DFT results

Nb₅TaN₆ (space group R32), point defect Bi_Nb (site 1 of 3), 20% Bi doping
functional: SCAN
mean density of states in a window of roughly ±0.4 eV centred on EF: 0.313 states/eV per atom

PtCoSi₂, (010)-oriented film, about 12 Å thick, orientation given in the ordered crystal's axes, with iridium in place of the outermost platinum
functional: vdW-DF-cx
E_vac − EF: 5.04 eV